DFT results

PBEsol ΔSCF on r2SCAN+rVV10 geometries predicts that a C atom (in a molecule with no bond to the surface; bonded to H and 2 C; one of 2 alike) of intact adsorbed Pd(acac)2 on α-cristobalite SiO2(101) surface with 4.9 single silanol groups per nm² (at a coverage of 0.61/nm²) (remark: not checked against measurements) has a core-level C 1s binding-energy shift (relative to C bonded to H and 2 C in gaseous Pd(acac)2) of 0.47 eV.